Simulation summary

Mg occupying one In site near the interface between (001)-oriented bixbyite In₂O₃ and an amorphous Al₂O₃ overlayer, 3.8 Å into the bixbyite In2O3 from interface 1 by HISS (remark: one site in one model; shallow levels aren't counted) -> stable charge with the Fermi level at the VBM of bixbyite In2O3 1 e, stable charge with the Fermi level at the CBM of bixbyite In2O3 -1 e